{"compound": "gaseous SO2Cl", "system": "name: chlorodioxosulfur", "method": "ωB97M-V without VV10//ωB97X-D3(BJ)", "dipole moment [D]": 1.45}
{"compound": "isolated neutral He–Xe atom pair", "system": "energetically most favorable electronic state identified", "method": "scalar-relativistic r2SCAN", "highest occupied orbital energy (0.35 Å apart) [eV]": -2.26, "highest occupied orbital energy (0.4 Å apart) [eV]": -2.11, "highest occupied orbital energy (0.45 Å apart) [eV]": -2.21, "highest occupied orbital energy (0.5 Å apart) [eV]": -2.19, "highest occupied orbital energy (0.6 Å apart) [eV]": -2.86, "highest occupied orbital energy (0.7 Å apart) [eV]": -3.30}
{"compound": "Cu at the coincidence interface between Ru(0001) and bcc Ta(110)", "system": "one impurity atom per 0.76 nm², near-coincidence match of 6:5 surface cells, in-plane rotation 19.5°, misfit accommodated by straining the tantalum 0.2% and -1.8%", "method": "DFT (PBEsol)", "remark": "not checked against measurements; an idealized interface, with no sites tried inside the Ta", "segregation energy from a substitutional site in bulk Ru (negative if bound) (most stable site) [eV]": -0.54}
{"compound": "reaction Al(Me-amd)I* → Al(Me-amd)* + I* on Al-terminated θ-CuAl2(001)", "system": "Me-amd: N,N'-dimethylacetamidinate", "method": "rev-vdW-DF2", "remark": "this method missed its lab check", "activation barrier from the adsorbed reactant [eV]": 0.46}
{"compound": "gas-phase dissociative electron attachment e⁻ + SnEtCl2 → SnCl2 + C2H5⁻", "method": "B2GP-PLYP-D3(BJ)//ωB97X-D3(BJ)", "remark": "not checked against measurements", "thermochemical threshold energy at 0 K [eV]": 1.15}
{"compound": "dissociative electron attachment to gas-phase LuOF yielding LuO⁻ + F", "method": "PBE0-D3(BJ)//ωB97X-D3(BJ)", "remark": "not checked against measurements", "thermochemical threshold energy at 0 K [eV]": 4.05}
{"compound": "silicon (100) surface in the 2×1 reconstruction with one hydrogen atom bonded to each dimer atom", "system": "In atom (in CH3In; bonded to C, and to 2 Si of the surface) of reacted InMe3 (split into CH3In (on Si) and 2 × CH3 (on Si)), surface concentration Γ = 0.85 nm⁻²", "method": "PBEsol ΔSCF on r2SCAN+rVV10 geometries", "remark": "not checked against measurements; other products may be lower", "core-level In 3d5/2 binding-energy shift (relative to In bonded to 3 C in gaseous InMe3) [eV]": -1.47}
{"compound": "bare monoclinic ZrO2(-111)", "system": "ordered monolayer of the thiol C12H10S (R-SH → RS* + H*, R = biphenyl-4-yl, H* on a surface anion)", "method": "optB88-vdW on rev-vdW-DF2 geometries", "remark": "this kind of calculation missed its lab check; at one density or more, protons moved, so the layer isn't quite the equation's product", "packing density with the lowest energy per molecule (out of 2.25 and 4.51) [molecules/nm²]": 2.25}